Calculated properties

Within OFR2, MgCdTe2 (space group C2/m) (remark: doubtful) is found to have a DOS within ~0.4 eV of EF of 0.309 states/eV per atom. Pd4Cu (space group Fmmm) was studied in DFT-PBEsol, where its DOS within ~0.4 eV of EF equals 1.419 states/eV per atom, its G_Hill equals 53.23 GPa, its VRH Young's modulus equals 146.5 GPa, its isotropic Poisson ratio (VRH) equals 0.376, its polycrystalline longitudinal sound velocity equals 4.794 km s⁻¹ and its S-wave velocity of the polycrystalline material equals 2.137 km s⁻¹. Within vdW-DF-C09, WAs (space group Cmcm) is found to have a DOS within ~0.4 eV of EF of 0.556 states/eV per atom. Within DFT-HSE06, O on the C site (O(C)) (site 2 of 2) in Zr8C3N2 (space group C2/m) (1/6 substitution) is found to have a DOS within ~0.4 eV of EF of 0.355 states/eV per atom. Within DFT-PBEsol, ordered ScZr1.5Ti1.5P2 (space group Pmm2) is found to have a DOS within ~0.4 eV of EF of 0.657 states/eV per atom. Within mBEEF, CaPt3B (space group P-6m2) is found to have a DOS within ~0.4 eV of EF of 0.205 states/eV per atom. Ni on the Pd site (Ni(Pd)) in ZrPdIn5 (space group P4/mmm) (25% Ni substitution) was studied in DFT-r2SCAN, where its DOS within ~0.4 eV of EF equals 0.454 states/eV per atom. A neutral vacancy on the Si sublattice (V(Si)) in TaRuSi (space group Pnma) (24-atom simulation cell) was studied in DFT-r2SCAN, where its DOS within ~0.4 eV of EF equals 0.592 states/eV per atom. Within DFT-PBEsol, a neutral Co interstitial in Co2Al2Ge (space group P-3m1) (30-atom cell) is found to have a DOS within ~0.4 eV of EF of 0.529 states/eV per atom. Within TM, Zn on the Al site (Zn(Al)) in trititanium aluminide (space group I4/mmm) (1/9 substitution) is found to have a DOS within ~0.4 eV of EF of 1.070 states/eV per atom. Within rSCAN, TaMo2BC (space group Pmc21) is found to have a DOS within ~0.4 eV of EF of 0.488 states/eV per atom. Within DFT-r2SCAN, In on the Al site (In(Al)) (next to 4 Al, 2 Nb and 6 Ti) in Ti2NbAl3 (space group Cmmm) (1/18 substitution) is found to have a DOS within ~0.4 eV of EF of 0.617 states/eV per atom. Nb on the Hf site (Nb(Hf)) (site 2 of 3) in Hf3W3C4Si2 (space group P3m1) (11.1% Nb substitution) was studied in DFT-r2SCAN (remark: doubtful: the cells may differ in a second way, such as a distortion that only some of them made, so their differences needn't come from the stated change), where its DOS within ~0.4 eV of EF equals 0.351 states/eV per atom. Hf on the Zr site (Hf(Zr)) in ZrIr2In (space group P4/mmm) (1/8 substitution) was studied in HSEsol, where its DOS within ~0.4 eV of EF equals 0.267 states/eV per atom. Ta on the Zr site (Ta(Zr)) in Zr3Mo3N4 (space group R32) (1/12 substitution) was studied in DFT-r2SCAN, where its DOS within ~0.4 eV of EF equals 0.493 states/eV per atom. Within DFT-r2SCAN, H substituting for C (4-fold site) in Al8C3N4 (space group R-3m) (1 in 9) is found to have a DOS within ~0.4 eV of EF of 0.036 states/eV per atom. Al on the Si site (Al(Si)) (site 1 of 2) in CaLaAgSi3 (space group Fmmm) (1/12 substitution) was studied in r²SCAN+SOC, where its DOS within ~0.4 eV of EF equals 0.339 states/eV per atom. Cu on the Mg site (Cu(Mg)) (14-fold site) in Mg5PdAl (space group P4/mmm) (1/20 substitution) was studied in r²SCAN+rVV10, where its DOS within ~0.4 eV of EF equals 0.328 states/eV per atom. Within DFT-HSE06, Hf on the Ta site (Hf(Ta)) (next to 8 Ta) in Ta7Mo (space group Cmmm) (7.14% Hf substitution) is found to have a DOS within ~0.4 eV of EF of 0.994 states/eV per atom. A neutral vacancy on the Mg sublattice (V(Mg)) in MgRh2Si (space group Cmcm) (24-atom simulation cell) was studied in DFT-HSE06, where its DOS within ~0.4 eV of EF equals 0.371 states/eV per atom. A neutral Pt-on-Ga antisite (site 2 of 3) in Ca2PtZn3Ga4 (space group P-4m2) (30-atom cell) was studied in DFT-r2SCAN, where its DOS within ~0.4 eV of EF equals 0.402 states/eV per atom. Within DFT-HSE06, Y2Pd6Sb3 (space group P-62m) is found to have a DOS within ~0.4 eV of EF of 0.345 states/eV per atom. Ru7Ir5 (space group P3m1) was studied in optB88-vdW, where its DOS within ~0.4 eV of EF equals 0.894 states/eV per atom. Within DFT-PBEsol, MgLa2Si2 (space group P4/mbm) is found to have a DOS within ~0.4 eV of EF of 0.461 states/eV per atom.